DFT results

* IrNi3Ta2 (R-3m, no. 166): DFT-HSE06 volume per atom 13.4 Å³ per atom
* CdRbSbBr2Cl4 (C2, no. 5): DFT-r2SCAN volume per atom 34.5 Å³ per atom
* ZnTi2Sb3 (P-4m2, no. 115): DFT-PBEsol room-temperature resistivity 38.4 micro-ohm cm
* ordered In0.6Al0.4P (I-4m2, no. 119), +2% biaxial strain in the (001) plane, other dimensions held: PET-OMat-S (machine-learned potential) E_strained − E_unstrained 8.680 meV per atom, mean in-plane normal stress in the tension-positive convention 2.766 GPa
* BaCl4 (P-1, no. 2): DFT-r2SCAN volume per atom 29.3 Å³ per atom
* L12 NbRu3 (Pm-3m), -1% uniaxial strain along [001]: PET-OMAD-S (machine-learned potential) (remark: without LO-TO splitting) maximum zone-center phonon frequency (no LO-TO splitting) 217 1/cm
* Ca3Sn2Cu2As4 (P-3m1): DFT-r2SCAN formation energy per atom -0.79 eV atom⁻¹
* AlTa2C MAX phase, +2.4% biaxial strain in the (10-10) plane: SCAN+rVV10 calculated electronic band gap 0.00 eV [experiment: unstrained AlTa2C (211 MAX phase, P63/mmc): band gap 0 eV (a metal, no gap)]
* RhVNb2 (P4/mmm, no. 123), +3% biaxial strain in the (001) plane: DFT-HSE06 electronic DOS in a window of about ±0.2 eV centered on the Fermi energy 0.600 states/eV per atom, average Fermi velocity 3.855 10⁵ m/s, E_strained − E_unstrained 32.44 meV per atom, mean in-plane normal stress in the tension-positive convention 10.70 GPa
* ordered K0.75Rb0.25MgBi (I4mm, no. 107): PET-MAD-S 1.6 (machine-learned potential) Hill shear modulus 14.09 GPa, VRH Young's modulus 34.53 GPa, maximum zone-centre vibrational frequency of the computational cell 258.5 1/cm, mixing energy relative to RbMgBi and KMgBi in the P4/nmm structure 1.657 meV per atom, polycrystalline Poisson's ratio ν (Hill average) 0.225, vL (polycrystal) 2.934 km s⁻¹
* Ag2SrBaS2Se (Cm, no. 8), at 2 GPa: HLE17 calculated electronic band gap 1.85 eV
* D022 Al3Ta, +2% biaxial strain in the (001) plane, other dimensions held: HISS+SOC (remark: without LO-TO splitting) maximum zone-center phonon frequency (no LO-TO splitting) 344 1/cm
* ordered Hf0.25Ti0.5Zr0.25N (P3m1, no. 156), on the lattice of HfTi2MoN4: HISS electronic DOS in a window of about ±0.2 eV centered on the Fermi energy 0.258 states/eV per atom
* CsCl-type RuAl: PBEsol+DMFT long-time d-shell moment in the paramagnet (maximum over sites) 0.139 μ_B, maximum short-time (τ = 0) d-shell moment 1.409 μ_B, QP mass enhancement 1.203
* TaMgI4 (R-3m, no. 166): SCAN+rVV10 (remark: doubtful: it includes the strain energy of another functional's geometry) formation energy per atom -0.69 eV atom⁻¹
* Zn3ZrSc2 (P4/mmm, no. 123): MACE-MPA-0 (machine-learned potential) Hill shear modulus 43.85 GPa, VRH Young's modulus 109.6 GPa, elastic stiffness c11 101.0 GPa, elastic stiffness c12 55.21 GPa, elastic stiffness c13 60.13 GPa, elastic stiffness c33 106.5 GPa
* CaPd2PSb (I4mm): DFT-PBEsol room-temperature resistivity 27.5 micro-ohm cm
* ordered K0.5Li0.5GaS2 (I-4, no. 82): PET-OMAD-S (machine-learned potential) volume per atom 22.5 Å³ per atom
* AgTi4 (I4/mmm, no. 139): DFT-r2SCAN crystal density 5.784 g cm⁻³, average distance from each atom to its closest neighbor 2.851 Å, a 2.911 Å, unit cell dimension c 20.29 Å, average of the 8 shortest interatomic distances from the Ag site 2.913 Å
* ordered Ba0.5Sr0.25Ca0.25O2 (Immm, no. 71): DFT-r2SCAN formation energy per atom -2.01 eV atom⁻¹
* BeO (F-43m, no. 216): DD-r²SCANH calculated electronic band gap 10.61 eV [experiment: BeO (wurtzite, P63mc): band gap 10.59 eV]
* In2ScYN4 (P2/m, no. 10), +2.4% biaxial strain in the (001) plane, other dimensions held: r²SCAN0 calculated minimum vertical band gap 3.704 eV
* ordered Mg0.2Zn0.8S0.6Te0.4 (Imm2, no. 44), -2% uniaxial strain along [100]: DFT-HSE06 calculated minimum vertical band gap 1.986 eV
* LaNbSi3 (P63/mmc): DFT-PBEsol room-temperature resistivity 53.1 micro-ohm cm